LAK run on CsInI₂ in R3̄m finished: atomic volume = 53 Å³/atom
SevenNet-0 (machine-learned potential) run on TiNb₆In in Pm3̄ (remark: without LO-TO splitting) finished: highest Γ-point phonon frequency = 198 cm^-1